Calculated properties

At the r2SCAN+rVV10 level, K3BAs2 (#15) shows a change of the mean refractive index with pressure of 27.07 10⁻³ per GPa, a largest stress-optic coefficient of 115.62 per TPa, a largest acousto-optic figure of merit for longitudinal sound of 53.68 10⁻¹⁵ s³/kg and a largest Brillouin figure n⁷p²/ρv of 929 10⁻⁹ m² s/kg. According to r2SCAN+rVV10, Ba7SrTi8O24 (#160) has a change of the mean refractive index with pressure of 12.96 10⁻³ per GPa, a largest stress-optic coefficient of 77.27 per TPa, a largest acousto-optic figure of merit for longitudinal sound of 30.24 10⁻¹⁵ s³/kg and a largest Brillouin figure n⁷p²/ρv of 1342 10⁻⁹ m² s/kg. According to r2SCAN+rVV10, ZnHCl (P212121) has a change of the mean refractive index with pressure of 40.13 10⁻³ per GPa, a largest stress-optic coefficient of 33.5 per TPa, a largest acousto-optic figure of merit for longitudinal sound of 39.79 10⁻¹⁵ s³/kg and a largest Brillouin figure n⁷p²/ρv of 577.3 10⁻⁹ m² s/kg. At the r2SCAN level, CsBrF (#139) shows a change of the mean refractive index with pressure of 25.30 10⁻³ per GPa, a largest stress-optic coefficient of 31.09 per TPa, a largest acousto-optic figure of merit for longitudinal sound of 24.06 10⁻¹⁵ s³/kg and a largest Brillouin figure n⁷p²/ρv of 442.7 10⁻⁹ m² s/kg. At the r2SCAN+rVV10 level, tetragonal BaO2 (#139) shows a change of the mean refractive index with pressure of 4.55 10⁻³ per GPa, a largest stress-optic coefficient of 11.2 per TPa, a largest acousto-optic figure of merit for longitudinal sound of 12.04 10⁻¹⁵ s³/kg and a largest Brillouin figure n⁷p²/ρv of 165.8 10⁻⁹ m² s/kg. At the r2SCAN+rVV10 level, Au2SO4 (#88) shows a change of the mean refractive index with pressure of 31.86 10⁻³ per GPa, a largest stress-optic coefficient of 74.3 per TPa, a largest acousto-optic figure of merit for longitudinal sound of 107.48 10⁻¹⁵ s³/kg and a largest Brillouin figure n⁷p²/ρv of 611.4 10⁻⁹ m² s/kg. At the r2SCAN+rVV10 level, CsBiO2 (C2/c) shows a change of the mean refractive index with pressure of 34.42 10⁻³ per GPa, a largest stress-optic coefficient of 40.7 per TPa, a largest acousto-optic figure of merit for longitudinal sound of 69.09 10⁻¹⁵ s³/kg and a largest Brillouin figure n⁷p²/ρv of 457 10⁻⁹ m² s/kg. According to r2SCAN+rVV10, AuInS2 (R-3m) has a change of the mean refractive index with pressure of 6.84 10⁻³ per GPa, a largest acousto-optic figure of merit for longitudinal sound of 4.79 10⁻¹⁵ s³/kg and a largest Brillouin figure n⁷p²/ρv of 169.8 10⁻⁹ m² s/kg.